First-principles data

crystal, space group, case, functional, r2SCAN rms vibrational amplitude of Nb per Cartesian direction at 298 K [Å]
Nb4SnC2, Cmcm, element: Nb, "r²SCAN, harmonic", 0.064